| Crystal | System | Method | Remark | Result |
|---|---|---|---|---|
| 2×1-reconstructed clean Si(001) | reaction GeH3SiH3(g) → GeH3* + SiH3* (dissociative adsorption; the two halves go to opposite ends of two neighbouring dimers) at whichever two nearby dimer atoms give the lowest path (bare Si and bare Si), 2.36 nm² slab cell | rev-vdW-DF2//r2SCAN+rVV10 | not checked against measurements | energy of adsorption before reaction, with negative values for bound states -0.68 eV; best-site reaction energy, separated reactants to product (best of the sites found) -2.36 eV |
| α-cristobalite SiO2(101) with 4.9 F per nm² | ligand transfer F* + Hacac → acac* + HF, which hands acac to a top Si atom (originally bonded to 3 O and 1 F), 1.63 nm² cell | ωB97M-V//r2SCAN+rVV10 with a CCSD(T) cluster correction | not checked against measurements | energy of adsorption before the reaction step (negative if bound) -0.56 eV; ΔE_rxn (separated reactants → adsorbed products, before desorption) 0.26 eV |